Computed values

With hybrid DFT (HSE06), we obtain for TaNbNi [Fmmm] a theoretical band gap of 0.00 eV.

With DFT (r2SCAN), we obtain for Ta2Ti2CN3 [P3m1] a density of states within about 0.2 eV of the Fermi level of 0.352 states/eV per atom, a spin polarisation near the Fermi level of 27.06 % and a largest spin moment on one atom of 0.572 μB.

Calculations on LaCuAlSi2 [I-4m2] with DFT-PBEsol yield a volume of 17.7 Å³/atom.

With DFT-PBEsol, we obtain for MgTlSbCl6 [P312] a hole mass (harmonic mean over directions) of 1.871 m_e, a shear modulus (Hill average) of 6.51 GPa, a Young's modulus (Hill average) of 17.51 GPa, an elastic constant C11 of 36.19 GPa and an elastic constant C12 of 22.63 GPa.

Calculations on Li3InAl2Se6 [I-4] with DFT (r2SCAN) yield a lowest optical phonon at the zone centre (negative if imaginary) of 46.02 cm⁻¹, a mean electronic relative permittivity of 4.845, a long-wavelength refractive index (mean over directions) of 2.201 and a birefringence (extraordinary less ordinary index) of 0.058.

Calculations on NaLiH6PtO6 [P3] with r2SCAN+D3(BJ) yield a volume of 8.0 Å³/atom.

Calculations on Cd3Zn3S2Te4 [Cm] with r2SCAN+D3(BJ)-ATM yield a theoretical band gap of 0.61 eV.

With hybrid DFT (HSE06), we obtain for KRhTe2 [R-3m] a volume of 28.0 Å³/atom.